{"formula": "MgO", "sg": "Fm-3m", "case": "Ti on Mg's site next to a vacancy of Mg, charge +1, spin 1/2, about Cs symmetry, nucleus: Ti with 6 O at 1.87 to 2.11 Å, part of the defect, 4.57 Å from the atom with the most spin", "xc": "PBEsol on HSE06 geometries", "remark": "transition-metal guests' couplings missed their lab check; HSE06, which gave the structure, may spread the hole too far", "⁴⁷Ti isotropic hyperfine coupling constant [MHz]": 0.01, "A_dip(⁴⁷Ti) (A∥ = A_iso + 2A_dip) [MHz]": -0.04}
{"formula": "SiO2(101) (α-cristobalite, 4.9 single silanols/nm²)", "case": "band of the O-H stretch of weakly hydrogen-bonded OH bonded to Si (the lower in wavenumber of 2 such; one mode per cell) at the reacting site before the step Hf-O-H* + TiCl4 → Hf-O-TiCl3* + HCl (earlier: HfCl4 binds at O-H and loses Cl as HCl, then H2O replaces the grafted group's Cl with OH, releasing HCl (three times)), 1.6 nm² cell", "xc": "PBEsol", "remark": "such values missed their lab check in r2SCAN+rVV10", "harmonic frequency ω [cm⁻¹]": 3479}
{"formula": "reaction Ru(C2H5)Cp(CO)2* + H* → Ru(C2H5)(CO)2* + CpH* on Ru(10-15) precovered with 11.8 H per nm²", "case": "1.69 nm² cell", "xc": "optB88-vdW//rev-vdW-DF2", "remark": "the same calculation in rev-vdW-DF2 missed its lab check on clean surfaces' barriers; only an estimate, as no saddle converged; it binds differently on the clean surface; the clean surface's cell may differ in width; the clean surface's value is doubtful", "ΔΔE_TS (covered − clean, each vs. gas phase) [eV]": 2.78}
{"formula": "zinc-blende GaSb", "sg": "F-43m", "case": "Ga on Sb's site next to interstitial H, in its lowest form at each charge", "xc": "DD-r2SCAN", "remark": "not checked against measurements", "Ω_rel for q = -1 with EF at the valence-band maximum [Å³]": 1.5, "relaxation volume of the defect with charge -1, electron chemical potential at the CBM [Å³]": -21.7, "linear strain dependence of the formation energy under in-plane biaxial tension on (001), defect charge -1, Fermi level pinned at the valence band edge [meV/%]": -6, "dE_f/dε for uniaxial stress ∥ [110] (ε > 0 in tension, q = -1, EF = E_VBM, min. over orientations) [meV/%]": -9, "formation energy change per unit tensile strain under [110] uniaxial stress, highest value over orientations, q = -1, EF at the valence band maximum [meV/%]": 3}
{"formula": "Al2O3 (aluminium oxide)", "sg": "No. 167", "case": "cleavage fracture on a (01-12) plane decorated with Si_Al substitutional defects, corundum-type structure, 2.05 Si per nm² or 1 per 2 primitive cells of the plane, neutral cell, cut between atomic planes 1.35 Å apart, with O outermost on both sides", "xc": "PBEsol on rescaled r2SCAN geometries", "remark": "not checked against measurements", "rigid ΔW_sep per Si atom (doped minus pure crystal) [eV]": -1.17, "peak cohesive stress in unrelaxed cleavage, approximated by the stress at r2SCAN's peak-stress opening [GPa]": 37.9, "relative change in peak traction compared with the pure crystal, estimated at the r2SCAN peak opening [%]": -5.7}
{"formula": "gaseous Mo(N(CH3)2)3(CH3)", "xc": "ωB97M-V//ωB97X-D3(BJ)", "remark": "a ground state's spin is unsure", "2S + 1 of the lowest-energy spin state": 1}
{"formula": "amorphous In-Zn oxide (In:Zn = 5:1)", "case": "In atom (neighbours O at 2.12, 2.17, 2.18, 2.22 and 2.38 Å; H at 1.95 Å; nearest metal In at 3.06 Å; 1.92 Å from the defect) at an O vacancy holding one H (charge +1; as H on metal; the missing O was bonded to 3 In; nearest metals In at 1.9 Å, In at 2.0 Å, In at 2.1 Å, In at 3.6 Å and In at 3.7 Å)", "xc": "LAK on r2SCAN geometries", "remark": "such values missed their lab check, which had only other elements; a learned potential made the glass", "quadrupole coupling constant C_Q of ¹¹⁵In [MHz]": 172, "EFG asymmetry parameter η": 0.19}
{"formula": "wurtzite AlN with Y on 33.3% of the cation sites", "case": "(0001) film at -3% biaxial strain, one quasi-random Al32Y16N48 cell, uniform polarization reversal through the layered hexagonal structure", "xc": "LDA", "ferroelectric polarization Ps along c, half of the total reversal 2P_s [μC/cm²]": 124.4}